Calculated properties

crystal  symmetry  method  remark  result
Na₂AuZn₃  R3̄m  r2SCAN  -  nearest neighbours (Zn–Zn) 2.66 Å; nearest neighbours (Au–Zn) 2.71 Å; nearest neighbours (Na–Au) 3.12 Å
Rb3Bi2SbTe6  C2/m  r2SCAN+rVV10  -  electrons per atom (filled shells, Rb 4p) 6.0; band centre from the valence band top (filled shells, Rb 4p) -11.20 eV; electrons per atom (filled shells, Bi 6s) 2.0; band centre from the valence band top (filled shells, Bi 6s) -10.31 eV; electrons per atom (filled shells, Bi 6p) 2.5; electrons per atom (filled shells, Sb 5s) 2.0
Hf₂Be₁₇  R3̄m  r2SCAN  -  plasma frequency 4.14 eV; rms Fermi velocity 6.20 ×10⁵ m/s; resistivity times mean free path 18.7 ×10⁻¹⁶ Ω m²; lowest plasma frequency 4.07 eV; highest plasma frequency 4.18 eV; resistivity times mean free path along best axis 18.5 ×10⁻¹⁶ Ω m²
V₄GaAsN₂  P6̄m2  r2SCAN  -  electrons per atom (filled shells, V 3d) 3.8; band centre from the Fermi level (filled shells, V 3d) -2.62 eV; electrons per atom (filled shells, Ga 4s) 1.2; band centre from the Fermi level (filled shells, Ga 4s) -6.50 eV; electrons per atom (filled shells, Ga 4p) 2.3; band centre from the Fermi level (filled shells, Ga 4p) -3.21 eV
MgInSb  Pnma  r2SCAN+rVV10  -  mean Bader basin volume (Mg) 7.8 Å³; mean Bader basin volume (In) 28.7 Å³; mean Bader basin volume (Sb) 46.8 Å³
Mn₂CrSi  Fm3̄m  r2SCAN  -  formation energy -0.12 eV/atom
NdMg₂Ag  Fm3̄m  r2SCAN  -  plasma frequency 2.68 eV; rms Fermi velocity 4.01 ×10⁵ m/s; resistivity times mean free path 30.3 ×10⁻¹⁶ Ω m²
TiWMoMn  F4̄3m  r2SCAN  -  wavelength (dip in reflectance) 600 nm; reflectance (dip in reflectance) 56 %
full-Heusler Rh₂FeSn  Fm3̄m  r2SCAN  -  largest spin moment within a sphere 3.37 μB
EuUO₃  Pnma  HSE06  -  sizes of the largest moments within atomic spheres (Eu) 6.73 μB; sizes of the largest moments within atomic spheres (U) 1.69 μB
C10H10N2O8S2Zn  P-1  r2SCAN+rVV10  -  mean Bader charge (N) -1.37 e; mean Bader charge (H) 0.23 e; mean Bader charge (Zn) 1.42 e; mean Bader charge (C) 0.22 e; mean Bader charge (O) -1.41 e; mean Bader charge (S) 4.05 e
BaErAgSe₃  Cmcm  r2SCAN+rVV10  4f levels left out  gap slope with pressure -31.6 meV/GPa; theoretical gap slope with log volume 1.64 eV; theoretical least direct gap slope with log volume 0.60 eV; hydrostatic bulk modulus 52.0 GPa